compound; space group; system; method; remark; result
gallium nitride; -; Ca–Cd defect pair (CaGa–CdGa), total spin moment of 0 μB in the 0 charge state and 1 μB in the -1 charge state; DFT-HSE06; "the spin is unsure; may be a broken-symmetry spin state; such values missed their lab check"; "effective phonon energy (charge 0, along the 0/-1 configuration coordinate) 28 meV; relaxation energy (charge -1, from the geometry of charge 0) 0.61 eV; Huang Rhys factor (charge -1, from the geometry of charge 0) 16; effective phonon energy (charge -1, along the 0/-1 configuration coordinate) 32 meV; emission width at 0 K (electron capture at charge 0) 0.40 eV"
monoclinic hafnium oxide; -; Lu–Lu defect pair (LuHf–LuHf), M_tot = 1 μ_B at q = -1, M_tot = 0 μ_B at q = -2, metastable state at q = -2; DD-r²SCAN; "one charge is never the lowest (negative U); the pair isn't bound at some charges; such values missed their lab check"; "effective phonon energy (charge -1, along the -1/-2 configuration coordinate) 26 meV; relaxation energy (charge -2, from the geometry of charge -1) 1.35 eV; Huang Rhys factor (charge -2, from the geometry of charge -1) 42; effective phonon energy (charge -2, along the -1/-2 configuration coordinate) 28 meV; emission width at 0 K (electron capture at charge -1) 0.53 eV"
corundum (alumina); -; F–H defect pair (F_O–Hᵢ), M_tot = 1 μ_B at q = +3, M_tot = 0 μ_B at q = +2, metastable state at q = +3; DFT-HSE06; "the pair isn't bound at some charges; such values missed their lab check"; "effective phonon energy (charge +3, along the +3/+2 configuration coordinate) 56 meV; relaxation energy (charge +2, from the geometry of charge +3) 1.57 eV; Huang Rhys factor (charge +2, from the geometry of charge +3) 23; effective phonon energy (charge +2, along the +3/+2 configuration coordinate) 62 meV; emission width at 0 K (electron capture at charge +3) 0.81 eV"
anatase titanium dioxide; No. 141; Ti-site Cu (CuTi), total spin moment of 3 μB in the 0 charge state and 2 μB in the -1 charge state; DD-r²SCAN; "the same atoms are lower as another defect; such values missed their lab check"; "effective phonon energy (charge 0, along the 0/-1 configuration coordinate) 37 meV; relaxation energy (charge -1, from the geometry of charge 0) 1.13 eV; Huang Rhys factor (charge -1, from the geometry of charge 0) 25; effective phonon energy (charge -1, along the 0/-1 configuration coordinate) 39 meV; emission width at 0 K (electron capture at charge 0) 0.52 eV"
silicon; -; interstitial Pt atom (Ptᵢ), total spin moment of 1 μB in the +1 charge state and 0 μB in the 0 charge state; DD-r²SCAN; such values missed their lab check; "effective phonon energy (charge +1, along the +1/0 configuration coordinate) 24 meV; relaxation energy (charge 0, from the geometry of charge +1) 0.09 eV; Huang Rhys factor (charge 0, from the geometry of charge +1) 3.7; effective phonon energy (charge 0, along the +1/0 configuration coordinate) 25 meV; emission width at 0 K (electron capture at charge +1) 0.12 eV"